DFT results

At the SevenNet-0 (machine-learned potential) level, iron germanide (Fe5Ge) (P-3m1) shows a cell volume per atom of 11.8 Å3/atom.
According to PET-MAD-S 1.6 (machine-learned potential), Sr8RhAu2 (C2/m) has a cell volume per atom of 41.0 Å3/atom.
At the PBEsol level, ordered Al0.25Ga1.75GeO5 (P2) shows a cell volume per atom of 12.3 Å3/atom.
At the r²SCAN-L level, Al2S2Se (I41md) shows a cell volume per atom of 24.1 Å3/atom.